DFT results

1. isolated system of one neutral sodium atom and one neutral manganese atom, head-on impact, CM-frame energies, lowest electronic state obtained: scalar-relativistic CCSD(T) (remark: not checked against measurements; less sure, as one determinant describes the pair poorly) minimum approach distance at an energy of 3 eV 1.901 Å